Computed values

Q: What does r2SCAN give for Bi2Mg2Pd3 (R3m)?
A: The states at the Fermi level is 0.37 per eV per atom.

Task: estimate the r2SCAN+rVV10 result for Cr4Te8Ti (P-3m1).
Answer: states at the Fermi level 0.21 per eV per atom

Q: What does r2SCAN+rVV10 give for InSTe (Cmcm)?
A: The states at the Fermi level is 0.16 per eV per atom.

Q: What does r2SCAN give for Au2PtSn8 (C2/m)?
A: The states at the Fermi level is 0.40 per eV per atom.